First-principles data

According to r2SCAN + SOC, Ge₂Hf₆Mn (P-62m) has a magnetocrystalline anisotropy coefficient of -0.96 MJ/m³, an E_MCA of -1.0 meV per magnetic atom and a spin part of the magnetisation of 0.17 T. At the r2SCAN level, Sr2Ag6Sn (P-3m1) shows a N(E_F) including spin-orbit coupling of 0.39 per eV per atom. At the r2SCAN level, BaTiCuAs2 (I-4m2) shows an imaginary dielectric function ε_2 (interband only) at 0.5 eV of 6.8, an imaginary dielectric function ε_2 (interband only) at 0.75 eV of 5.7, an imaginary dielectric function ε_2 (interband only) at 1 eV of 5.9, an imaginary dielectric function ε_2 (interband only) at 1.25 eV of 4.6, an imaginary dielectric function ε_2 (interband only) at 1.5 eV of 6.7 and an imaginary dielectric function ε_2 (interband only) at 2 eV of 6.6. According to r2SCAN+U, Li2Ni(CO3)2 (P21/c) has a principal component of the electric field gradient at the lithium site of 0.118 ×10²¹ V/m², a Li-site field-gradient asymmetry parameter of 0.72, a size of the Li NMR quadrupolar coupling C_Q of 0.114 MHz, a highest NQR transition frequency for Li of 0.062 MHz, a principal component of the electric field gradient at the nickel site of -0.94 ×10²¹ V/m² and a Ni-site field-gradient asymmetry parameter of 0.84. According to HSE06, A-site-ordered perovskite Cu₃EuMn₄O₁₂ has a largest sphere-integrated Eu moment magnitude of 5.96 Bohr magnetons, a largest sphere-integrated Mn moment magnitude of 2.91 Bohr magnetons and a largest sphere-integrated Cu moment magnitude of 0.73 Bohr magnetons. According to r2SCAN+rVV10, C₉H₁₂N₂O₄ (Cc) has an average volume of carbon atoms by Bader partitioning of 8.3 Å^3, an average volume of hydrogen atoms by Bader partitioning of 5.3 Å^3, an average volume of oxygen atoms by Bader partitioning of 17.3 Å^3 and an average volume of nitrogen atoms by Bader partitioning of 14.7 Å^3. At the HSE06 level, Li5US5 (C2/m) shows a computed smallest direct gap of 2.65 eV. According to r2SCAN, AgInMn₂Se₄ (I-42m) has a ⟨μ_spin(Mn)⟩ including induced moments of 4.88 Bohr magnetons.